rhombohedral ordered MgSe₀.₅S₀.₅ (space group R3̄m) by r2SCAN+rVV10 => D_calc 3.51 g/cc, decomposition energy ΔEd (compound minus competing phases) 13 meV per atom, energy of cohesion 3.93 eV/atom
monoclinic Pt₂Ni₄W₃ (space group P2₁/m) by DFT-r2SCAN => D_calc 16.37 g/cc, decomposition energy ΔEd (compound minus competing phases) 61 meV per atom, energy of cohesion 6.10 eV/atom, total DOS at the Fermi energy 0.70 per eV per atom